DFT results

Q: What does RPBE//rev-vdW-DF2 give for the reaction Hf(N(CH3)2)4(NH2)* + H* → Hf(N(CH3)2)3(NH2)* + HN(CH3)2* on Hf/N-terminated HfN(100) (remark: this method puts whole depositions too far uphill)?
A: The reaction energy relative to isolated adsorbed species, without coadsorbate interactions is -0.21 eV.

Task: estimate the RPBE//rev-vdW-DF2 result for the dissociation step *CCHCHCC → *CCHCHC + *C on the (100) facet of Rh (remark: not checked against measurements).
Answer: reaction energy relative to isolated adsorbed species, without coadsorbate interactions -0.89 eV

Task: estimate the HSE06-D3(BJ)//r²SCAN+rVV10 result for the etch step ClF3(g) → ClF (near the surface, with no covalent bond to it) + F (held as an anion, near the surface but with no covalent bond to it) + F (on the site's own Si), with the surface's Si-Si parted (the first reaction of ClF3 near the Si-Si dimer bond of (*Si)2(*SiCl)SiCl) on Si(100)-(2×1):Cl with one Cl per dimer atom (simulation box with 1.18 nm² in-plane area) (remark: not checked against measurements; the path was followed in a higher electronic state).
Answer: reaction energy ΔE_r (product relative to isolated reactants) -0.72 eV

Task: estimate the r²SCAN+rVV10//rev-vdW-DF2 result for the surface reaction AlH(CH₃)₂(a) → AlH(CH₃)(a) + CH₃(a) on Al-terminated Al₃Ti(110) with F preadsorbed at 15.0 atoms nm⁻² (slab area 1.4 × 10⁻¹⁴ cm² per cell) (remark: this method puts whole depositions too far uphill; the surface itself rearranges; an adsorbed state may be short-lived; the layer rearranges into a lower form than its reference; the layer has a lower arrangement that the search missed; may include a further rebuilding of the surface).
Answer: reaction energy relative to isolated adsorbed species, without coadsorbate interactions -1.33 eV

Task: estimate the RPBE//rev-vdW-DF2 result for the elementary step Ta(CH₃)* → Ta(CH₂)* + H* on the N-terminated (10-11) surface of ε-phase TaN (remark: this method puts whole depositions too far uphill).
Answer: reaction energy relative to isolated adsorbed species, without coadsorbate interactions -0.22 eV

Q: What does optB88-vdW//rev-vdW-DF2 give for the reaction (Cp)* → cyclo[CCHCHCHCH]* + H* on Al-terminated NiAl(100) (remark: not checked against measurements)?
A: The reaction energy relative to isolated adsorbed species, without coadsorbate interactions is 0.21 eV.

Q: What does RPBE//rev-vdW-DF2 give for the reaction CH2C(CH2)NH* → CH2C(CH2)N* + H* on Al/Cu-terminated η2-CuAl(001) (axes b < c < a) (remark: not checked against measurements)?
A: The reaction energy relative to isolated adsorbed species, without coadsorbate interactions is 0.49 eV.

Q: What does RPBE//rev-vdW-DF2 give for HCOOH* → CHOH* + O* on ethylbenzene-precovered Mo(321) (1.2 molecules/nm²) (1.67 nm² cell, PhEt: ethylbenzene) (remark: not checked against measurements)?
A: The reaction energy relative to isolated adsorbed species, without coadsorbate interactions is -1.27 eV.

Q: What does rev-vdW-DF2//r²SCAN+rVV10 give for the etch step HBr(g) → Br (on 1 Y) + H (on 1 O) (HBr splitting its H-Br bond, starting over Y and O) on fluorinated (111) surface of cubic bixbyite Y₂O₃, 9.3 F atoms/nm² (periodic surface cell, 1.94 nm² in area) (remark: not checked against measurements; the surface has many forms, and lower ones may exist)?
A: The ΔE from the separated reactants to the product is -1.49 eV.

Q: What does RPBE//r²SCAN+rVV10 give for the reaction N-WF3(NH2)2* + NH3 → N-WF2(NH2)3* + HF (co-reactant's ligand exchange; following N-H* + WF6 → N-WF5* + HF and then N-WF5* + NH3 → N-WF4(NH2)* + HF and then N-WF4(NH2)* + NH3 → N-WF3(NH2)2* + HF; the grafted W is bonded to one N of the surface; one surface proton has also moved) on NH₂/NH-terminated β-Si₃N₄(0001) (6.0 and 6.0 nm⁻², respectively) (simulation box cross-sectional area: 1.50 nm2) (remark: not checked against measurements)?
A: The net energy change from isolated reactants to isolated products is 1.11 eV, the reaction energy from separated reactants to separated products at the most favorable site found is 0.99 eV, the relative energy of the adsorbed product state before desorption (separated reactants = 0) is 0.10 eV and the gaseous product desorption energy is 1.01 eV.

Q: What does optB88-vdW//rev-vdW-DF2 give for Ti(CH₂)* dissociation to Ti* + CH₂* over Si/Ti-terminated Ti₅Si₃(0001) (remark: this method puts whole depositions too far uphill; the program warned about an electronic state)?
A: The reaction energy relative to isolated adsorbed species, without coadsorbate interactions is -0.28 eV.

Task: estimate the rev-vdW-DF2 on r²SCAN+rVV10 geometries result for the reaction Si-O + NH3 → Si-NH2 + H-O of one molecule with one Si-O bond in densified amorphous SiO₂ network (single typical site: bond length 1.62 Å, Si under attack with 4 O neighbors, departing O with 2 Si neighbors and a bond angle of 125°) (remark: the same calculation in r2SCAN+rVV10 missed its lab check on reaction energies; the glass is a bond-switching model; other bonds change too).
Answer: overall reaction energy from the free gas molecule and guest-free glass to the product (negative if downhill) 1.23 eV